| crystal | symmetry | functional | result |
|---|---|---|---|
| SrZnBi2 (107) surface | I4/mmm, No. 139 | PBEsol | WF 3.51 eV |
| BaYCuSe3 | Cmcm, No. 63 | HSE06 | calculated direct band gap 2.08 eV |